Calculated properties

| crystal | functional | shortest O-Rh distance (adsorbate O, surface Rh) [Å] | shortest C-Rh distance (adsorbate C, surface Rh) [Å] | adsorbate O–C bond length [Å] | carbon–carbon bond length in the adsorbate [Å] | adsorbate C–F bond length [Å] |
|---|---|---|---|---|---|---|
| CF3CO_ads on rhodium (100) | rev-vdW-DF2 | 2.12 | 2.05 | 1.36 | 1.53 | 1.35 |